With r²SCAN, we obtain for N on O's site near the interface of amorphous HfO2 on amorphous InGaZn4O7 (2.7 Å into the amorphous InGaZn4O7 from interface 1) (remark: one site in one model; the glass itself may hold the carrier; includes a wider rearrangement of the stack; the same calculation in HSE06 missed its lab check) a transition level above valence band of amorphous InGaZn4O7 (+3/+2) of 0.63 eV and a transition level above valence band of amorphous InGaZn4O7 (+2/0) of 0.79 eV. Calculations on interstitial O near the interface of amorphous Al2O3 on amorphous InGaZn4O7 (7.0 Å into the amorphous InGaZn4O7 from interface 2, bonded to 1 In + 3 Zn at charge +2, bonded to 1 Ga + 2 In + 1 Zn at charge -2) with HSE06 (remark: one site in one model; a metastable level; the glass itself may hold the carrier; the defect moves or rebonds away from this site; this method missed its lab check) yield a transition level above valence band of amorphous InGaZn4O7 (0/-1) of 1.95 eV, a transition level below conduction band of amorphous InGaZn4O7 (0/-1) of 0.52 eV, a transition level above valence band of amorphous Al2O3 (0/-1) of 2.25 eV and a transition level below conduction band of amorphous Al2O3 (0/-1) of 3.19 eV.